| crystal | system | theory | remark | core-level C 1s binding-energy shift (relative to C bonded to H and 2 C in gaseous pyridine, 1.39 and 1.39 Å from its heavy neighbours) [eV] |
|---|---|---|---|---|
| trimethylsilylated α-cristobalite SiO2(101) (2.4 OSiMe3/nm², 2.4 OH/nm²) | C atom (in a molecule with no bond to the surface; bonded to H and 2 C; one of 3 alike) of intact adsorbed pyridine, surface concentration Γ = 0.61 nm⁻² | HSE06 ΔSCF on r2SCAN+rVV10 geometries | not checked against measurements; one of several forms of this termination | -0.23 |